Computed values

- Co-Ni-Cu compound CoNi<sub>2</sub>Cu [P2/m], ε<sub>biax</sub> = -2.4% in the (010) plane: DFT-PBEsol unit-cell edge length a 4.193 Å, cell parameter along the b axis 2.489 Å, unit cell dimension c 4.213 Å, crystal density 9.677 g/cm3, average nearest-neighbour interatomic distance 2.394 Å, minimum first-shell distance around Ni 2.394 Å
- TaNbN2 [P3m1]: DFT-PBE unit-cell edge length a 3.169 Å, unit cell dimension c 12.13 Å, crystal density 9.506 g/cm3, average nearest-neighbour interatomic distance 1.982 Å
- TaNb3Se8 [P2/m], +1% biaxial strain in the (100) plane: DFT-r2SCAN unit-cell edge length a 5.831 Å, cell parameter along the b axis 3.526 Å, unit cell dimension c 13.26 Å, crystal density 6.649 g/cm3, average nearest-neighbour interatomic distance 2.565 Å, minimum first-shell distance around Nb 2.564 Å
- Lu<sub>2</sub>RhCoC<sub>2</sub> (lutetium rhodium cobalt carbide) [Pmmm], ε<sub>biax</sub> = +1.5% in the (100) plane: DFT-PBEsol unit-cell edge length a 3.536 Å, cell parameter along the b axis 3.828 Å, unit cell dimension c 6.532 Å, crystal density 10.06 g/cm3, average nearest-neighbour interatomic distance 2.038 Å, minimum first-shell distance around Lu 2.431 Å
- La<sub>2</sub>S<sub>2</sub>Te [I4/mmm], under an applied pressure of 2 GPa: DFT-PBEsol unit-cell edge length a 4.472 Å, unit cell dimension c 13.85 Å, crystal density 5.632 g/cm3, average nearest-neighbour interatomic distance 2.921 Å
- La2Fe2Zn3Sn [Cmcm]: DFT-PBE unit-cell edge length a 4.532 Å, cell parameter along the b axis 16.50 Å, unit cell dimension c 9.053 Å
- Mo4S2SeTe5 [P3m1]: rev-vdW-DF2 unit-cell edge length a 3.410 Å, unit cell dimension c 27.00 Å, crystal density 7.115 g/cm3, average nearest-neighbour interatomic distance 2.602 Å
- PtNi<sub>3</sub>GeSi<sub>3</sub> [Pm], ε<sub>biax</sub> = -1.2% in the (001) plane: DFT-PBE unit-cell edge length a 5.284 Å, cell parameter along the b axis 3.411 Å, unit cell dimension c 5.885 Å, crystal density 8.266 g/cm3, average nearest-neighbour interatomic distance 2.334 Å, minimum first-shell distance around Si 2.262 Å
- GaInAsSb [R3m], +1.5% [0001] uniaxial strain: DFT (LDA) unit-cell edge length a 4.264 Å, unit cell dimension c 21.25 Å, crystal density 5.676 g/cm3, average nearest-neighbour interatomic distance 2.535 Å, minimum first-shell distance around In 2.624 Å, longest center-to-vertex distance in the In coordination polyhedron 2.821 Å
- WTaSe2Te2 [P3m1], at 4 GPa: rev-vdW-DF2 unit-cell edge length a 3.435 Å, unit cell dimension c 12.90 Å, crystal density 9.797 g/cm3, average nearest-neighbour interatomic distance 2.625 Å, minimum first-shell distance around Se 2.553 Å, longest center-to-vertex distance in the Se coordination polyhedron 2.576 Å
- A15 trimolybdenum silicide: DFT-PBEsol unit-cell edge length a 4.860 Å, crystal density 9.143 g/cm3, average nearest-neighbour interatomic distance 2.502 Å [expt.: a = 4.89 Å (cubic), density = 8.97 g/cm³ (cubic, theoretical density)]
- platinum(IV) sulfide [P-3m1], -1% [11-20] uniaxial strain: PBE+D3(BJ) unit-cell edge length a 3.578 Å, unit cell dimension c 4.699 Å, crystal density 8.316 g/cm3, average nearest-neighbour interatomic distance 2.387 Å, minimum first-shell distance around S 2.387 Å, longest center-to-vertex distance in the S coordination polyhedron 2.394 Å [expt.: unstrained PtS2 (CdI2 type, P-3m1): a = 3.537 Å; unstrained PtS2 (hexagonal, P-3m1): density = 7.85 g/cm³ (298 K)]